Computed values

COOH* ⟶ CO₂* + H* dissociation on the mixed Ru/Si-terminated (110) facet of RuSi (CsCl type) by harmonic transition-state theory on r2SCAN+rVV10//rev-vdW-DF2 (remark: the same calculation in rev-vdW-DF2 missed its lab check on barriers) => log10 of the forward rate coefficient in s⁻¹ at 200 °C 1.7, log10 of the forward rate coefficient in s⁻¹ at 300 °C 3.7, log10 of the forward rate coefficient in s⁻¹ at 400 °C 5.1, lg(k_rev/s⁻¹) at 300 °C, site-normalised, unit coverages 0.5
the gas-phase dissociative ionization e⁻ + GeFCl2 → GeCl2 + F⁺ + 2 e⁻ by CCSD(T)//ωB97X-D3(BJ) (remark: not checked against measurements) => minimum energy thermochemically required for the reaction at 0 K 20.50 eV
Si3≡Si• dangling bond near the Al₂O₃/Si(001) interface, 0.9 Å into the Si from interface 1, the upper (001) face of Si against Al2O3, total charge 0, reaction: Si-H + H′2 → Si-H′ + HH′ by r2SCAN+rVV10 (remark: one path at one site in one model; the same calculation in HSE06 missed its lab check) => ΔE_rxn 0.00 eV
monoclinic Ga₂O₃, Ga vacancy paired with a Ge atom occupying a Ga lattice site, charge-state-specific ground-state geometry by DD-r2SCAN (remark: its two charges lie on unlike sites or axes; not checked against measurements) => transition level (2−/0) above Ev 2.48 eV, pressure derivative of the (0/-2) level position above the valence-band maximum 19 meV/GPa, d[EC − ε(0/-2)]/dP 26 meV/GPa